Simulation summary

Task: estimate the HISS+SOC result for Ca2Mg2PAsI2 [P2/m] (remark: doubtful: the cell and its end members may not have kept one structure).
Answer: mixing enthalpy with respect to P2/m Ca₄PAsI₂ and P2/m Mg₄PAsI₂ -4.941 meV atom⁻¹